crystal & functional & remark & helper-assisted transition-state energy on nitride [eV] \\
\hline
HF assisted by trifluoroacetic acid at T = 230 °C and P = 10000 Pa & B3LYP-D3(BJ) & the pressure is the additive's, beside 1,000 Pa of HF & -0.45 \\